Computed values

We ran LDA on r2SCAN+rVV10 geometries on a vacuum-separated HfO2 (001) slab containing 12 cation planes and constructed from the non-centrosymmetric orthorhombic structure (space group Pca2_1) (c as the polar axis, uptake of 2 H2O per surface plus transfer of 1 H⁺ from the positive to the negative surface, cell area 26 Å²) (remark: not checked against measurements; rough, as the bare film leaves this phase) and found that its H2O adsorption energy per cell relative to the bare film (negative = favorable) is -8.748 eV.